Formula	Symmetry	Theory	CIELAB lightness L*	a* value	Yellowness (b*)	CIELAB chroma C*
Pt3In2Bi	Cmcm	r²SCAN	80	2	3	4
Y5AuAl4	P4/mmm	r²SCAN	81	1	2	2
PtYLiGe2	I-4m2, tetragonal	r²SCAN	74	-4	2	4
Mn2BaGe2	I4/mmm, tetragonal	r²SCAN	74	0.00	4	4